First-principles data

We ran RPBE//r²SCAN+rVV10 on the reaction CH3(g) + H* → CH4(g) (abstraction by a radical) at a surface N adatom on H-covered InN(0001)-(2×2) surface with N adatoms (slab model with a 1.30 nm² lateral cell) (remark: not checked against measurements) and found that its E_rxn (separated products vs. separated reactants) is -0.10 eV, its pre-desorption reaction energy, from separated reactants to adsorbed products is -0.10 eV and its energy of desorption of the gaseous product is -0.01 eV.